Simulation summary

Mg2SeTe4Zn3 [R3m, No. 160] by BEEF-vdW → calculated minimum direct band gap 1.348 eV
MoAs (molybdenum monoarsenide) [P-6m2, No. 187], uniaxially strained by -2% along [0001] by optB86b-vdW → ρλ perpendicular to the c-axis 13.67 10⁻¹⁶ Ω m², ρλ figure of merit for c-axis transport 10.18 10⁻¹⁶ Ω m², strain energy 5.944 meV per atom, tension-positive uniaxial stress -6.007 GPa
Au2B [Pnnm], on the lattice of Pt2B by r²SCAN → lowest optical phonon frequency at Γ (imaginary shown as negative) -39.17 cm⁻¹
Ag2Au2SbSn [I4mm, No. 107] by HSE (remark: without LO-TO splitting) → highest-frequency Γ mode without LO–TO splitting 138 cm⁻¹
Co5Pt [Cmmm, No. 65] by GGA-PBEsol → magnetic moment 1.5 μB/atom
CoInMn2 [P4mm, No. 99] by MACE-MPA-0 (machine-learned potential) → K0 82 GPa
La5Nb2O12 [C2/m, No. 12] by r2SCAN+D3(BJ) (remark: doubtful: a missing or small moment may come from starting with too little spin, or none) → calculated E_gap 0.0 eV
Cl4Cs2F2Se [I4/mmm, No. 139], uniaxially strained by +2.25% along [110] by HSE → lowest optical phonon frequency at Γ (imaginary shown as negative) -29.14 cm⁻¹
In2O5SeSr3 [P4/mmm, No. 123] by HSE → calculated minimum direct band gap 1.884 eV
ErSi2 [I41/amd] by GGA-PBEsol → magnetic moment 0.8 μB/atom
6H-SiC [P63mc], +3% biaxial strain in the (11-20) plane by SevenNet-0 (machine-learned potential) → strain energy 24.42 meV per atom, ⟨σ∥⟩ (tension positive) 12.20 GPa
Ge6HfTaTi [P2, No. 3] by HSE → calculated E_gap 0.0 eV
Ni2O4Pb [Fd-3m, No. 227] by HSE → K0 169 GPa
NZr2 [I4_1/amd, No. 141] by TM → density of states N(E) averaged over approximately EF ± 0.2 eV 0.415 states/eV per atom
SrTiO3 (strontium titanate) [P2_1/m, No. 11], +3% strain along [001], no Poisson relaxation by r2SCAN+D3(BJ)-ATM → calculated minimum direct band gap 4.567 eV; vs observed: unstrained SrTiO3 (Pm-3m): smallest direct gap = 3.74 eV (photoelectrolysis quantum efficiency)
Cd2Se3Sn2Te [Pm, No. 6], using the Zn2Cd2Se3Te cell parameters by LDA → density of states N(E) averaged over approximately EF ± 0.2 eV 0.086 states/eV per atom